First-principles data

With transition-state theory with Eckart tunneling on ωB97M-V//ωB97X-D3(BJ), we obtain for the gas-phase protolysis WOCl3F + HF → WOCl2F2 + HCl (remark: this method missed its lab check on rates) a log₁₀ of the second-order rate constant (cm³ molecule⁻¹ s⁻¹) in the infinite-pressure limit at 100 °C of -16.4, a log₁₀ of the second-order rate constant (cm³ molecule⁻¹ s⁻¹) in the infinite-pressure limit at 200 °C of -15.8, a log₁₀ of the second-order rate constant (cm³ molecule⁻¹ s⁻¹) in the infinite-pressure limit at 300 °C of -15.3 and a log₁₀ of the second-order rate constant (cm³ molecule⁻¹ s⁻¹) in the infinite-pressure limit at 400 °C of -15.0.
With transition-state theory with Eckart tunneling on PW6B95-D3(BJ)//ωB97X-D3(BJ), we obtain for the protolytic cleavage of a ligand from Ti(CH₃)Cl₃ by (CH₃)₂NNH₂ yielding Ti(CH₃N(CH₃)NH)(CH₃)Cl₂ and HCl in the gas phase (remark: the same calculation in ωB97M-V missed its lab check on rates) a log₁₀ of the second-order rate constant (cm³ molecule⁻¹ s⁻¹) in the infinite-pressure limit at 100 °C of -19.2, a log₁₀ of the second-order rate constant (cm³ molecule⁻¹ s⁻¹) in the infinite-pressure limit at 200 °C of -18.5, a log₁₀ of the second-order rate constant (cm³ molecule⁻¹ s⁻¹) in the infinite-pressure limit at 300 °C of -18.0 and a log₁₀ of the second-order rate constant (cm³ molecule⁻¹ s⁻¹) in the infinite-pressure limit at 400 °C of -17.6.
With transition-state theory with Eckart tunneling on PBE0-D3(BJ)//ωB97X-D3(BJ), we obtain for the gas-phase reaction HfCp2Cl2 + SiH(OSiH3)3 → HfHCpCl2 + Si(OSiH3)3(cyclo[CHCHCHCHCH]) (second reactant: a molecular model of a hydride; surface modeled: silica) (remark: not checked against measurements) a log₁₀ of the second-order rate constant (cm³ molecule⁻¹ s⁻¹) in the infinite-pressure limit at 100 °C of -38.4, a log₁₀ of the second-order rate constant (cm³ molecule⁻¹ s⁻¹) in the infinite-pressure limit at 200 °C of -33.9, a log₁₀ of the second-order rate constant (cm³ molecule⁻¹ s⁻¹) in the infinite-pressure limit at 300 °C of -30.8 and a log₁₀ of the second-order rate constant (cm³ molecule⁻¹ s⁻¹) in the infinite-pressure limit at 400 °C of -28.7.
Calculations on the gas-phase proton-transfer reaction Zr(NH₂)Cl₃ + NH₃ → Zr(NH₂)₂Cl₂ + HCl with transition-state theory with Eckart tunneling on PW6B95-D3(BJ)//ωB97X-D3(BJ) (remark: the same calculation in ωB97M-V missed its lab check on rates; a lower saddle may exist) yield a log₁₀ of the second-order rate constant (cm³ molecule⁻¹ s⁻¹) in the infinite-pressure limit at 100 °C of -25.9, a log₁₀ of the second-order rate constant (cm³ molecule⁻¹ s⁻¹) in the infinite-pressure limit at 200 °C of -23.3, a log₁₀ of the second-order rate constant (cm³ molecule⁻¹ s⁻¹) in the infinite-pressure limit at 300 °C of -21.5 and a log₁₀ of the second-order rate constant (cm³ molecule⁻¹ s⁻¹) in the infinite-pressure limit at 400 °C of -20.3.
With transition-state theory with Eckart tunneling on PW6B95-D3(BJ)//ωB97X-D3(BJ), we obtain for Cu(acac) + SiH₂Cl₂ → CuH(SiHCl₂)(acac) (oxidative addition, gas phase) (acac: acetylacetonate) (remark: the same calculation in ωB97M-V missed its lab check on rates; a lower saddle may exist; needs a change of spin, so may be far slower; may be far slower at low pressure; a path in another spin may be far faster) a log10(k_∞/cm³ molecule⁻¹ s⁻¹) at 100 °C on the triplet surface of -43.1, a log10(k_∞/cm³ molecule⁻¹ s⁻¹) at 200 °C on the triplet surface of -37.1, a log10(k_∞/cm³ molecule⁻¹ s⁻¹) at 300 °C on the triplet surface of -33.2 and a log10(k_∞/cm³ molecule⁻¹ s⁻¹) at 400 °C on the triplet surface of -30.4.
With transition-state theory with Eckart tunneling on PBE0-D3(BJ)//ωB97X-D3(BJ), we obtain for the gas-phase reaction MoH2Cp2 + HOSiH2OSiH2OH → MoH(OSiH2OSiH2OH)Cp2 + H2 (path: direct proton transfer from the second OH; second reactant: a molecular model of a pair of neighbouring silanols; surface modeled: silica) (remark: not checked against measurements) a log₁₀ of the second-order rate constant (cm³ molecule⁻¹ s⁻¹) in the infinite-pressure limit at 100 °C of -38.0, a log₁₀ of the second-order rate constant (cm³ molecule⁻¹ s⁻¹) in the infinite-pressure limit at 200 °C of -33.4, a log₁₀ of the second-order rate constant (cm³ molecule⁻¹ s⁻¹) in the infinite-pressure limit at 300 °C of -30.4 and a log₁₀ of the second-order rate constant (cm³ molecule⁻¹ s⁻¹) in the infinite-pressure limit at 400 °C of -28.3.
With transition-state theory with Eckart tunneling on ωB97M-V//ωB97X-D3(BJ), we obtain for the gas-phase proton-transfer reaction Mo(OH)F₅ + H₂O → Mo(OH)₂F₄ + HF (remark: this method missed its lab check on rates) a log₁₀ of the second-order rate constant (cm³ molecule⁻¹ s⁻¹) in the infinite-pressure limit at 100 °C of -21.9, a log₁₀ of the second-order rate constant (cm³ molecule⁻¹ s⁻¹) in the infinite-pressure limit at 200 °C of -20.4, a log₁₀ of the second-order rate constant (cm³ molecule⁻¹ s⁻¹) in the infinite-pressure limit at 300 °C of -19.4 and a log₁₀ of the second-order rate constant (cm³ molecule⁻¹ s⁻¹) in the infinite-pressure limit at 400 °C of -18.6.
Calculations on the gas-phase proton-transfer reaction SiF₄ + HBr → SiBrF₃ + HF with transition-state theory with Eckart tunneling on CCSD(T)//ωB97X-D3(BJ) (remark: the same calculation in ωB97M-V missed its lab check on rates; its basis overbinds saddles with such heavy atoms, so the barrier is probably too low) yield a log₁₀ of the second-order rate constant (cm³ molecule⁻¹ s⁻¹) in the infinite-pressure limit at 100 °C of -37.5, a log₁₀ of the second-order rate constant (cm³ molecule⁻¹ s⁻¹) in the infinite-pressure limit at 200 °C of -32.2, a log₁₀ of the second-order rate constant (cm³ molecule⁻¹ s⁻¹) in the infinite-pressure limit at 300 °C of -28.7 and a log₁₀ of the second-order rate constant (cm³ molecule⁻¹ s⁻¹) in the infinite-pressure limit at 400 °C of -26.2.